Computed values

formula & symmetry & case & functional & remark & isotropic ²⁷Al HFCC [MHz] & ²⁷Al anisotropic hyperfine constant b (A∥ = a + 2b) [MHz] \\
\hline
sapphire (alumina) & - & Ni in an interstitial position (Niᵢ), charge +2, spin 1, about S6 symmetry, nucleus: Al with 6 O at 1.82 to 1.98 Å and 1 Ni at 2.24 Å, 2.24 Å from the atom with the most spin, mean of 2 alike & PBEsol on HSE06 geometries & the isotropic part lacks core polarization & -5.92 & 0.98 \\
wurtzite aluminum nitride & P6₃mc & Ti–H complex (Ti_Al–Hᵢ), charge -1, spin 1/2, about Cs symmetry, nucleus: Al with 4 N at 1.83 to 1.91 Å, 3.17 Å from the atom with the most spin, mean of 2 alike & PBEsol on HSE06 geometries & the isotropic part lacks core polarization & 36.8 & 1.70 \\